Simulation summary

When the Zr–O bond-breaking reaction of the ZrO2 model cluster Zr(OH)3-OZr(OH)3 with HO2⁻ (O–O bond retained) in water (pathway with the entering group first bound to the metal, at 1 M etchant with 3 more explicit waters) is calculated with ωB97M-V/C-PCM//B3LYP-D4 (remark: this method missed its lab check; includes the metal's uptake of water; the metal may hold too few waters; forms with a further bridge, which can be much lower, were left out), the fourth transition-state free energy with respect to infinitely separated reactants (2 hydrogen transfers, 25 °C) is -129.5 kJ mol⁻¹, the Gibbs energy of the fourth intermediate relative to the separated reactants (with the bond whole and a new group other than water on the metal, 25 °C) is -185.0 kJ/mol, the relative free energy ΔG of the Zr–O bond-breaking transition state TS5 at 25 °C (separated reactants taken as zero) is -129.2 kJ mol⁻¹ and the free energy of the product complex with respect to the isolated reactants at 25 °C is -122.9 kJ mol⁻¹. When the cleavage of the Ge–Sn bond by aqueous OH⁻ in the GeF3-SnH3 cluster model of GeSn (associative attack at 1 molar etchant, with 3 more water molecules included explicitly) is calculated with r2SCAN-D4/SMD//B3LYP-D4 (remark: this method missed its lab check), the Gibbs free energy change at 25 °C from the separated reactants to transition state 4 (H-transfer step) is 25.1 kJ mol⁻¹ and the free energy of the product complex with respect to the isolated reactants at 25 °C is -54.8 kJ mol⁻¹. We ran ωB97M-V/SMD//B3LYP-D4 on aqueous Si–N cleavage of the Si(NH2)3-NHSi(NH2)3 cluster model of SiN_x with water as the reactant and H3PO4 as the promoter (associative attack at 1 molar etchant, with 3 more water molecules included explicitly) (remark: this method missed its lab check) and found that its TS4 Gibbs energy ΔG referenced to the separate reactants at 25 °C (Si–N bond rupture) is -40.2 kJ mol⁻¹ and its free energy of the product complex with respect to the isolated reactants at 25 °C is -110.6 kJ mol⁻¹. When the silicon nitride wet-etch step in which aqueous H3O⁺ breaks the Si-N bond of the model cluster Si(NH2)F2-NH2 by acid hydrolysis (associative attack at 1 molar etchant, with 3 more water molecules included explicitly) is calculated with PBE0-D3(BJ)/SMD//B3LYP-D4 (remark: this method missed its lab check), the relative Gibbs energy of TS4 (Si-O bond forming, 25 °C, separated reactants = 0) is -42.7 kJ mol⁻¹, the free energy of intermediate 5 (adduct) at 25 °C with respect to the separated reactants is -74.2 kJ mol⁻¹, the Gibbs energy of the fifth transition state relative to the separated reactants (Si-N breaks and H transfer, 25 °C) is -14.4 kJ/mol and the free energy of the product complex with respect to the isolated reactants at 25 °C is -112.8 kJ mol⁻¹. When the aqueous cleavage of the Si-N bond of Si(NH2)3-NH2 (a cluster model of silicon nitride) by water (helped by H2PO4⁻) (3 further explicit waters, etchant at 1 mol/L, associative path) is calculated with LC-ωPBE-D3(BJ)/SMD//B3LYP-D4 (remark: this method missed its lab check; in ωB97M-V/SMD it lies below a neighboring minimum, so is no barrier from that side), the Gibbs free energy change at 25 °C from the separated reactants to transition state 4 (H-transfer step) is -5.3 kJ mol⁻¹ and the G_rel of the fifth TS (2 H transfers) at 25 °C, referenced to the free reactants is -19.5 kJ mol⁻¹. When the cleavage of the Nb–O bond by aqueous HF2⁻ in the NbO(OH)2-ONbO(OH)2 cluster model of Nb2O5 (pathway with the entering group first bound to the metal, at 1 M etchant with 3 more explicit waters) is calculated with LC-ωPBE-D3(BJ)/SMD//B3LYP-D4 (remark: this method missed its lab check; includes the metal's uptake of water; the metal may hold too few waters; forms with a further bridge, which can be much lower, were left out), the TS4 Gibbs energy ΔG referenced to the separate reactants at 25 °C (Nb–O bond rupture) is -39.4 kJ mol⁻¹ and the free energy of the product complex with respect to the isolated reactants at 25 °C is -41.9 kJ mol⁻¹. We ran ωB97M-V/C-PCM//B3LYP-D4 on the silicon nitride wet-etch step in which aqueous H3O⁺ breaks the Si-N bond of the model cluster Si(NH2)2F-NHSiH3 by acid hydrolysis (associative attack at 1 molar etchant, with 6 more water molecules included explicitly) (remark: this method missed its lab check) and found that its relative Gibbs energy of TS4 (Si-O bond forming, 25 °C, separated reactants = 0) is -31.9 kJ mol⁻¹, its free energy of the adduct INT4 relative to the isolated reactants at 25 °C is -58.0 kJ mol⁻¹, its free energy of intermediate 5 (adduct) at 25 °C with respect to the separated reactants is -24.5 kJ mol⁻¹, its Gibbs energy of the sixth transition state relative to the separated reactants (2 H transfers, 25 °C) is -18.4 kJ/mol, its ΔG(INT6) vs. separated reactants (adduct, 25 °C) is -93.3 kJ mol⁻¹ and its Gibbs energy of the seventh transition state relative to the separated reactants (Si-N breaks, 25 °C) is -74.4 kJ/mol. We ran r2SCAN-D4/SMD//B3LYP-D4 on the Si-N bond-breaking step in wet etching of hydrogen-rich nitride or polysilazane by water alone (cluster model SiH2(NH2)-NHSiH3) (associative pathway in pure water, 3 extra explicit H2O) (remark: this method missed its lab check; no saddle was found, so a constrained structure stands in for it) and found that its TS4 Gibbs energy ΔG referenced to the separate reactants at 25 °C (Si–N bond rupture) is 0.4 kJ mol⁻¹. When rupture of the Si–O bond of Si(OH)F2-OSiH3 (a molecular model of SiO2) by H2PO4⁻-assisted water attack in aqueous medium (associative attack at 1 molar etchant, with 3 more water molecules included explicitly) is calculated with ωB97M-V/SMD//B3LYP-D4 (remark: this method missed its lab check), the TS4 Gibbs energy ΔG referenced to the separate reactants at 25 °C (Si–O bond rupture) is 35.7 kJ mol⁻¹ and the free energy of the product complex with respect to the isolated reactants at 25 °C is 8.8 kJ mol⁻¹. We ran LC-ωPBE-D3(BJ)/SMD//B3LYP-D4 on the aqueous cleavage of the Si-O bond of Si(NH2)2(OH)-OSiH3 (a cluster model of silicon oxynitride) by HF with H3O⁺ (3 further explicit waters, etchant at 1 mol/L, its parts already together, associative path) (remark: this method missed its lab check; in ωB97M-V/SMD it lies below a neighboring minimum, so is no barrier from that side) and found that its fourth transition-state free energy with respect to infinitely separated reactants (2 hydrogen transfers, 25 °C) is -84.6 kJ mol⁻¹ and its free energy ΔG at 25 °C of transition state 5 (transfer of hydrogen) relative to the free reactants is -87.1 kJ mol⁻¹. We ran ωB97M-V/SMD//B3LYP-D4 on Si–H bond breaking by F⁻ attack on Si(GeH3)F2-H in water (cluster model for SiGe) (associative attack at 1 molar etchant, with 3 more water molecules included explicitly) (remark: this method missed its lab check) and found that its Gibbs energy of the fourth transition state relative to the separated reactants (Si-H breaks and 3 H transfers, 25 °C) is 68.3 kJ/mol and its free energy of the product complex with respect to the isolated reactants at 25 °C is -106.2 kJ mol⁻¹. When the reaction of the F⁻ anion with the silicon nitride model compound Si(NH2)(OH)2-NH2 to break the Si–N bond under aqueous conditions (associative attack at 1 molar etchant, with 3 more water molecules included explicitly) is calculated with DLPNO-CCSD(T)/CBS//B3LYP-D4 plus ωB97M-V/SMD solvation (remark: this method missed its lab check), the TS4 Gibbs energy ΔG referenced to the separate reactants at 25 °C (Si–N bond rupture) is 30.0 kJ mol⁻¹ and the free energy of the product complex with respect to the isolated reactants at 25 °C is -14.6 kJ mol⁻¹. We ran r2SCAN-D4/SMD//B3LYP-D4 on the wet-etch reaction in which aqueous F⁻ breaks the Si-Si bond of silicon modeled as a SiH2(OH)-SiF3 cluster (associative attack at 1 molar etchant, with 3 more water molecules included explicitly) (remark: this method missed its lab check) and found that its Gibbs energy of the fourth transition state relative to the separated reactants (Si-O forms and H transfer, 25 °C) is 4.1 kJ/mol and its free energy of the product complex with respect to the isolated reactants at 25 °C is -76.9 kJ mol⁻¹. When Si-Si bond cleavage in Si(OH)F2-SiH3 (a cluster model of silicon) by HF2⁻ in aqueous solution (associative attack at 1 molar etchant, with 3 more water molecules included explicitly) is calculated with LC-ωPBE-D3(BJ)/SMD//B3LYP-D4 (remark: this method missed its lab check; in ωB97M-V/SMD it lies below a neighboring minimum, so is no barrier from that side), the Gibbs free energy change at 25 °C from the separated reactants to transition state 4 (H-transfer step) is 48.6 kJ mol⁻¹ and the G_rel of the fifth TS (2 H transfers) at 25 °C, referenced to the free reactants is 46.9 kJ mol⁻¹. We ran ωB97M-V/SMD//B3LYP-D4 on the aqueous cleavage of the Si-O bond of Si(OH)2F-OSiH3 (a cluster model of SiO2) by water (helped by H3PO4) (3 further explicit waters, etchant at 1 mol/L, associative path) (remark: this method missed its lab check) and found that its TS4 Gibbs energy ΔG referenced to the separate reactants at 25 °C (Si–O bond rupture) is 50.6 kJ mol⁻¹ and its free energy of the product complex with respect to the isolated reactants at 25 °C is 28.7 kJ mol⁻¹. We ran r2SCAN-D4/SMD//B3LYP-D4 on the oxidation of the Ga–As bond in the GaAs cluster model GaCl2(H2O)-AsH2 by Br2 in aqueous solution (reactants plus 3 explicit H2O, etchant conc. 1 M, multistep oxidative route) (remark: this method missed its lab check; includes the metal's uptake of water; the metal may hold too few waters) and found that its Gibbs energy of the fourth transition state relative to the separated reactants (Ga-Br forms and As-Br breaks, 25 °C) is -120.5 kJ/mol, its Gibbs energy of the fourth intermediate relative to the separated reactants (with the bond whole and a new group other than water on the metal after the oxidant has split, 25 °C) is -126.8 kJ/mol, its Gibbs energy of the fifth intermediate relative to the separated reactants (with the bond whole and a new group other than water on the metal after the oxidant has split, 25 °C) is -150.2 kJ/mol, its Gibbs energy of the sixth transition state relative to the separated reactants (As-Br forms and H transfer, 25 °C) is -123.6 kJ/mol, its Gibbs energy of the sixth intermediate relative to the separated reactants (with the bond whole and a new group other than water on the metal after the oxidant has split, 25 °C) is -153.9 kJ/mol and its Gibbs energy of the seventh transition state relative to the separated reactants (Ga-As breaks, 25 °C) is -131.9 kJ/mol.